r2SCAN+U gives Cu12Mo3O16(SO4)5 (#6) a shear modulus of elasticity of 31 GPa and a Young's modulus E of 81 GPa.

DFT-r2SCAN predicts that Ga2Ge3N4 (#1) has a formation energy per atom of -0.29 eV atom⁻¹.

DFT-r2SCAN gives B20 CrSi a shear modulus of elasticity of 112 GPa and a Young's modulus E of 273 GPa. Measurements on it find a Young's modulus of 269.78 GPa.

r2SCAN+rVV10 gives CaY2Te4 (C2/m) a volume of 34.4 Å^3/atom.

DFT-HSE06 predicts that Cu2FeAlTe4 (#115) has a net magnetic moment μ of 0.00 μB/atom.

DFT-r2SCAN gives Ba2NiRuTe6 (#2) a net magnetic moment μ of 0.00 μB/atom.

DFT-r2SCAN predicts that Ga2NbO5 (P1) has an E_hull (compound itself excluded from the hull) of 24 meV/atom.

DFT-HSE06 gives Ni3CoO4 (#166) a computed lowest direct bandgap of 4.11 eV and an E_hull (compound itself excluded from the hull) of 11 meV/atom.

DFT-r2SCAN gives Nb4Si3 (#220) a volume of 16.3 Å^3/atom.

DFT-r2SCAN predicts that InHf3N5 (C2/m) has a volume of 13.2 Å^3/atom.

DFT-r2SCAN predicts that AgGaS2 (#227) has a calculated density of 5.69 g/cm³, an E_hull (compound itself excluded from the hull) of 199 meV/atom and a cohesive energy per atom of 3.34 eV atom⁻¹. As measured, AgGaS2 (chalcopyrite, I-42d) has a density of 4.72 g/cm³ (X-ray).

DFT-r2SCAN predicts that V4MnNiIrSn (#123) (no spin) has a calculated density of 9.49 g/cm³, a cohesive energy per atom of 4.72 eV atom⁻¹ and a DOS(EF) of 1.237 per eV per atom.

r2SCANh gives Pb3(PO4)2 (C2/c) an energy to release solid PbO of 0.85 eV per formula unit of PbO.

DFT-r2SCAN predicts that the (110) surface of GaTiSbO6 (P42nm) has an E_vac − E_VBM of 7.91 eV.

DFT-r2SCAN predicts that NdCo3Ga2 (#65) has a shear modulus of elasticity of 60 GPa and a Young's modulus E of 152 GPa.

DFT-r2SCAN gives FePd6Au(100) (#225) a surface energy per unit area of 1.62 J/m^2.